First-principles data

Crystal  System  Theory  Remark  Result
bare W(110)  reaction Hf(NEtMe)4 → Hf(NEtMe)3* + NEtMe* (Hf(NEtMe)4 = tetrakis(ethylmethylamido)hafnium) at a full inhibitor layer of ethanol (bound by EtOH → C2H5O* + ½ H2; 6.7 per nm²), less one molecule per cell,, 1.48 nm² cell  r2SCAN+rVV10  not checked against measurements; a higher saddle may lie on the way; from a constrained structure, not a true saddle; the reference layer relaxed to a lower form  transition-state energy (relative to the separated reactants) 2.69 eV; activation barrier (from the adsorbed state) 3.54 eV; shift of the transition-state energy by the inhibitor (inhibited less uninhibited surface, each at its best site) 5.96 eV
model SiOCH: methylated a-SiO2, 2.8 Si-CH3 nm⁻², 1.4 OH nm⁻²  reaction [C4H11O3Si]* + Ru(tmm)(CO)3 → [C4H11O3Si]Ru(tmm)(CO)2* + CO (Ru(tmm)(CO)3 = tricarbonyl(trimethylenemethane)ruthenium) at a full inhibitor layer of butyltrihydroxysilane (bound by Si(nBu)(OH)3 → SiC4H11O3* + H*; 2.8 per nm²), 1.45 nm² of surface per supercell  HSE06-D3(BJ)//r2SCAN+rVV10  not checked against measurements; an unconfirmed saddle; one patch of a glass that a learned potential made; the slab may have a lower form  transition-state energy (relative to the separated reactants) 1.35 eV; activation barrier (from the adsorbed state) 1.93 eV